Calculated properties

MS1 gives Zr substituting for Ta in Ta2PdS6 in C2/m (1 in 6) a density of states within about 0.4 eV of the Fermi level of 0.216 states/eV per atom.
PBEsol predicts that the point defect Hg(Au) in BaAu₃Ga₂ in P6/mmm (substituted fraction x = 1/18) has a density of states within about 0.4 eV of the Fermi level of 0.427 states/eV per atom.
LDA predicts that a neutral Sc interstitial in Sc3O in P63/mcm (24-atom cell) has a density of states within about 0.4 eV of the Fermi level of 1.020 states/eV per atom.
OFR2 gives Sb substituting for Ir in NiAs-type IrSn in P63/mmc (5.56% Sb) a density of states within about 0.4 eV of the Fermi level of 0.444 states/eV per atom.
r2SCAN predicts that the point defect Li(Pd) (site 2 of 4) in MgHf₂Pd₉ in P4/mmm (substituted fraction x = 1/18) has a density of states within about 0.4 eV of the Fermi level of 0.332 states/eV per atom.
HSE06 gives L21 VNi₂Ga a density of states within about 0.4 eV of the Fermi level of 0.489 states/eV per atom.
GAM predicts that the point defect Zn(Ni) in Rh₃Ni in Pm3̄m (substituted fraction x = 1/8) has a density of states within about 0.4 eV of the Fermi level of 1.317 states/eV per atom, a spin polarisation near the Fermi level of -26.69 % and a largest spin moment on one atom of 0.945 μB.
vdW-DF2 gives Ga₁₂Te₅SeS₄ in P2/m a density of states within about 0.4 eV of the Fermi level of 0.350 states/eV per atom.
LDA predicts that Mg2Fe3P in R-3m (remark: not the ground state) has a density of states within about 0.4 eV of the Fermi level of 0.857 states/eV per atom, a spin polarisation near the Fermi level of -18.87 % and a largest spin moment on one atom of 1.376 μB.
LDA predicts that Ba₂IrAgN in P4/mmm has a density of states within about 0.4 eV of the Fermi level of 0.402 states/eV per atom.
PBEsol predicts that Bi3SeS3 in P21/m (remark: doubtful) has a density of states within about 0.4 eV of the Fermi level of 0.254 states/eV per atom.
r2SCAN gives the neutral point defect V(Ti) in TiNbWN₃ in P6̄ (36-site supercell) (remark: doubtful: the average over energy may be far from the value at the Fermi level itself, and can even change the other way) a density of states within about 0.4 eV of the Fermi level of 0.156 states/eV per atom.
r2SCAN predicts that the point defect In(Cu) in L10 AuCu in P4/mmm (substituted fraction x = 1/16) has a density of states within about 0.4 eV of the Fermi level of 0.289 states/eV per atom.
PBEsol predicts that the neutral point defect Ta(W) (next to 8 Ta) in Ta₇W₅ in Cmmm (24-site supercell) has a density of states within about 0.4 eV of the Fermi level of 0.852 states/eV per atom.
PBEsol predicts that the point defect Al(Ge) (site 2 of 2) in MnFe₂Ge₃ in Cmmm (substituted fraction x = 1/18) has a density of states within about 0.4 eV of the Fermi level of 0.626 states/eV per atom, a spin polarisation near the Fermi level of -42.63 %, a net spin moment of the cell of 27.84 μB and a largest spin moment on one atom of 1.872 μB.
HSEsol predicts that the point defect Zr(Hf) (3-fold site) in Hf₄SeS in P6̄m2 (substituted fraction x = 1/16) has a density of states within about 0.4 eV of the Fermi level of 0.371 states/eV per atom.
r2SCAN predicts that the neutral point defect Zr(Os) in ZrOsAs in P31m (27-site supercell) has a density of states within about 0.4 eV of the Fermi level of 0.451 states/eV per atom.
SG4 predicts that the neutral point defect Ag(Mg) in SrMgAgZn in R3m (32-site supercell) has a density of states within about 0.4 eV of the Fermi level of 0.546 states/eV per atom.
HSE06 predicts that the neutral point defect V(Pd) (site 2 of 4) in Nb₂Pd₉Sb in P4/mmm (24-site supercell) has a density of states within about 0.4 eV of the Fermi level of 0.530 states/eV per atom.
optB88-vdW gives the point defect Mn(Cu) in TaCuAl₆ in P4/mmm (substituted fraction x = 1/4) a density of states within about 0.4 eV of the Fermi level of 0.472 states/eV per atom.
r2SCAN gives the point defect In(Sn) in Cu₂Sn in P4/nmm (substituted fraction x = 1/8) a density of states within about 0.4 eV of the Fermi level of 0.306 states/eV per atom.
WC predicts that Mg substituting for Ti in C54 TiSi2 in Fddd (25% Mg) (remark: doubtful: the average over energy may be far from the value at the Fermi level itself, and can even change the other way) has a density of states within about 0.4 eV of the Fermi level of 0.371 states/eV per atom.
MS-PBEl gives Se substituting for P in NiAs-type AlP in P63/mmc (1 in 18) (remark: doubtful) a density of states within about 0.4 eV of the Fermi level of 0.063 states/eV per atom.
rev-vdW-DF2 gives the point defect W(Ag) in Ti₂Ag in I4/mmm (substituted fraction x = 1/9) a density of states within about 0.4 eV of the Fermi level of 0.759 states/eV per atom.
v2-sregTM gives the point defect Zn(Mg) in Mg₂In₉Ga in P4/mmm (substituted fraction x = 1/4) a density of states within about 0.4 eV of the Fermi level of 0.417 states/eV per atom.
PBEsol predicts that Au₄InSn₂ in Pbam (remark: doubtful) has a density of states within about 0.4 eV of the Fermi level of 0.318 states/eV per atom.
r2SCAN predicts that the point defect Cu(Mn) in Zr₂VMnGe₂ in P4̄m2 (substituted fraction x = 1/4) (remark: doubtful) has a density of states within about 0.4 eV of the Fermi level of 0.530 states/eV per atom, a spin polarisation near the Fermi level of -9.86 %, a net spin moment of the cell of 1.368 μB and a largest spin moment on one atom of 3.331 μB.
r2SCAN predicts that the neutral point defect V(N) (next to 3 Nb and 3 Ta) in Ta₃Nb₂N₅ in P6̄m2 (40-site supercell) has a density of states within about 0.4 eV of the Fermi level of 0.172 states/eV per atom.
HSE06 gives the neutral point defect V(Ca) in Ca₂Cr₃O₈ in C2/m (26-site supercell) a density of states within about 0.4 eV of the Fermi level of 0.022 states/eV per atom, a spin polarisation near the Fermi level of 100 %, a net spin moment of the cell of 10 μB and a largest spin moment on one atom of 1.864 μB.
r2SCAN+SOC predicts that the neutral point defect Pdᵢ in LaPdCd in P31m (27-site supercell) has a density of states within about 0.4 eV of the Fermi level of 0.632 states/eV per atom.
MS0 predicts that Sc3RhNi2Si3 in Amm2 has a density of states within about 0.4 eV of the Fermi level of 0.455 states/eV per atom.
rVV10 gives Co substituting for Ti in 1T-TiSe2 in P-3m1 (1 in 9) a density of states within about 0.4 eV of the Fermi level of 0.369 states/eV per atom.